First-principles data

Within r²SCAN, neutral Va(V) in orthorhombic vanadium tungsten silicide (VW2Si6) (C222) (simulation box of 36 atoms) is found to have a mean outward shift of the defect site's first shell of neighbours of -0.037 Å and a largest shift of a host atom of 0.094 Å.
Neutral Vac(Fe) in cubic antiperovskite Fe3ZnC (simulation box of 35 atoms) was studied in r²SCAN, where its mean outward shift of the defect site's first shell of neighbours equals -0.225 Å and its largest shift of a host atom equals 0.226 Å.
A neutral Ir-on-Li antisite in KLi6IrO6 (R-3m) (28-atom cell) was studied in r²SCAN, where its mean outward shift of the defect site's first shell of neighbours equals 0.043 Å and its largest shift of a host atom equals 0.355 Å.
Within r²SCAN, neutral Vac(Ga) (site 4 of 5) in orthorhombic Ga5AlP3Sb3 (Pmm2) (simulation box of 24 atoms) is found to have a mean outward shift of the defect site's first shell of neighbours of 0.034 Å and a largest shift of a host atom of 0.144 Å.
Within r²SCAN, neutral Vac(Ir) (site 3 of 3) in orthorhombic W-Ir-Rh compound WIr2Rh (Amm2) (simulation box of 32 atoms) is found to have a mean outward shift of the defect site's first shell of neighbours of -0.040 Å and a largest shift of a host atom of 0.080 Å.
Within r²SCAN+rVV10, neutral Sn(Pt) in monoclinic SnPt2S2Se4 (C2/m) (simulation box of 27 atoms) is found to have a mean outward shift of the defect site's first shell of neighbours of 0.167 Å and a largest shift of a host atom of 0.198 Å.
Within r²SCAN, neutral Vac(Y) (11-fold site) in hexagonal Y-Ga-Al compound Y6Ga2Al (P-62m) (simulation box of 27 atoms) is found to have a mean outward shift of the defect site's first shell of neighbours of 0.007 Å and a largest shift of a host atom of 0.535 Å.
Within r²SCAN, neutral Vac(Si) (site 3 of 5) in orthorhombic SiGe (Imm2) (simulation box of 32 atoms) is found to have a mean outward shift of the defect site's first shell of neighbours of -0.072 Å and a largest shift of a host atom of 0.176 Å.
Neutral Vac(Mo) (15-fold site) in monoclinic Mo10Si5P (C2) (simulation box of 32 atoms) was studied in r²SCAN, where its mean outward shift of the defect site's first shell of neighbours equals -0.030 Å and its largest shift of a host atom equals 0.151 Å.
Neutral Vac(Ta) (next to 12 Co, 2 Nb and 2 Ta) in tetragonal Ta-Nb-Co compound Ta3NbCo8 (P-4m2) (simulation box of 24 atoms) was studied in r²SCAN, where its mean outward shift of the defect site's first shell of neighbours equals -0.050 Å and its largest shift of a host atom equals 0.199 Å.
Within r²SCAN, a neutral C vacancy (next to 5 Hf and 1 Nb) in Hf3NbC4 (Cmmm) (32-atom cell) is found to have a mean outward shift of the defect site's first shell of neighbours of 0.087 Å and a largest shift of a host atom of 0.139 Å.
Within r²SCAN, neutral Vac(Ga) (site 2 of 6) in triclinic Ga6PAs2Sb3 (P1) (simulation box of 24 atoms) is found to have a mean outward shift of the defect site's first shell of neighbours of -0.240 Å and a largest shift of a host atom of 0.353 Å.
Neutral Vac(Y) in tetragonal yttrium manganese germanide (YMn2Ge2) (I4/mmm) (simulation box of 25 atoms) was studied in r²SCAN, where its mean outward shift of the defect site's first shell of neighbours equals 0.001 Å and its largest shift of a host atom equals 0.034 Å.
A neutral Hf vacancy in HfTaW2Si2 (Fmm2) (36-atom cell) was studied in r²SCAN, where its mean outward shift of the defect site's first shell of neighbours equals -0.047 Å and its largest shift of a host atom equals 0.326 Å.
Within r²SCAN, neutral Vac(Ag) (site 1 of 2) in tetragonal Ag2ZnAsS4 (I-4) (simulation box of 32 atoms) is found to have a mean outward shift of the defect site's first shell of neighbours of -0.108 Å and a largest shift of a host atom of 0.186 Å.
Neutral Vac(S) in tetragonal Ag2CdGeS4 (I-42m) (simulation box of 32 atoms) was studied in r²SCAN, where its mean outward shift of the defect site's first shell of neighbours equals -0.332 Å and its largest shift of a host atom equals 0.805 Å.